First-principles data

The reaction OH* + imidazole → N2C3H3* + H2O on methylated amorphous SiO2 with 2.8 Si-CH3/nm² and 1.4 OH/nm² (model of SiOCH) (cell footprint 1.45 nm², gas pressure set to 10 Pa) was studied in transition-state theory on ωB97M-V//r2SCAN+rVV10 (remark: not checked against measurements; one patch of a glass that a learned potential made; the slab may have a lower form), where its Ea for desorption of the gaseous product (Arrhenius, 250 °C) equals 0.38 eV and its log10(k_des/s⁻¹) of the gaseous product at 250 °C equals 11.4.